Simulation summary

The reaction Al* + 3 F* + SiCl4(g) → Al vacancy + AlF2Cl(g) + SiFCl3(g) at a top Al atom (originally bonded to 5 F) on amorphous-phase AlF3 (1.39 nm² cell) was studied in RPBE//r²SCAN+rVV10 (remark: r2SCAN+rVV10 missed its lab check on which materials etch; one site of one small amorphous model), where its net reaction energy per atom removed equals 2.16 eV.
The reaction Hf* + 4 F* + CH3COOH(g) → Hf vacancy + HfF3(CH3COO)(g) + HF(g) at a top Hf atom (originally bonded to 6 F) on (100) HfF4 (1.52 nm² cell) was studied in RPBE//r²SCAN+rVV10 (remark: r2SCAN+rVV10 missed its lab check on which materials etch), where its net reaction energy per atom removed equals 1.10 eV.
Within HSE06-D3(BJ)//r²SCAN+rVV10, the reaction Hf* + 4 F* + 4 Al(CH3)3(g) → Hf(CH3)4(g) + 4 AlF(CH3)2(g) at the added Hf atom (originally bonded to 6 F) on HfF4(100) carrying one additional HfF4 formula unit (1.52 nm² cell) (remark: r2SCAN+rVV10 missed its lab check on which materials etch) is found to have a net reaction energy per atom removed of 2.88 eV.
The etch reaction MnCl2(s) + 2 pyridine(g) → MnCl2(py)2(g) (py = pyridine) of bulk MnCl2 [R-3m] was studied in HSE06-D3(BJ)//r²SCAN+rVV10 (remark: only r2SCAN+rVV10 has a lab check's verdict), where its net reaction energy per atom removed equals 0.09 eV.
The reaction Ga* + 3 F* + 2 pyridine(g) → Ga vacancy + GaF3(py)2(g) (py = pyridine) at a top Ga atom (originally bonded to 3 F and 2 O) on fluorinated β-phase Ga2O3(010) with 11.6 F per square nanometre (1.37 nm² cell) was studied in RPBE//r²SCAN+rVV10 (remark: not checked against measurements; the surface is metastable, as it has a lower form), where its net reaction energy per atom removed equals 0.48 eV.
The reaction Al* + 3 F* + 2 CH4(g) → Al vacancy + AlF(CH3)2(g) + 2 HF(g) at a top Al atom (originally bonded to 3 O and 3 F) on fluorinated alpha-Al2O3(0001), 15.3 F/nm² (1.37 nm² cell) was studied in rev-vdW-DF2//r²SCAN+rVV10 (remark: r2SCAN+rVV10 missed its lab check on which materials etch), where its net reaction energy per atom removed equals 7.64 eV.
Within HSE06-D3(BJ)//r²SCAN+rVV10, the reaction Hf* + 4 F* + NH3(g) → Hf vacancy + HfF4(NH3)(g) at a top Hf atom (originally bonded to 5 F and 1 O) on a-HfO2 with an areal fluorine density of 6.7×10¹⁴ cm⁻² (1.19 nm² cell) (remark: not checked against measurements; one patch of a glass that a learned potential made; the surface is metastable, as it has a lower form) is found to have a net reaction energy per atom removed of 2.92 eV.
Within ωB97M-V//r²SCAN+rVV10, the reaction Zn* + 2 F* + HI(g) → Zn vacancy + ZnFI(g) + HF(g) at a top Zn atom (originally bonded to 4 F and 1 O) on fluorinated wz-ZnO(10-10), 11.9 F nm⁻² (1.34 nm² cell) (remark: r2SCAN+rVV10 missed its lab check on which materials etch; the surface is metastable, as it has a lower form) is found to have a net reaction energy per atom removed of 1.71 eV.